DFT results

According to DFT (PBEsol), BaPdGeSi₂ (space group I4mm) has a volume of 19.9 Å³/atom.
At the DFT (r2SCAN) level, Al2GaN3 (space group Immm) shows a volume of 8.6 Å³/atom.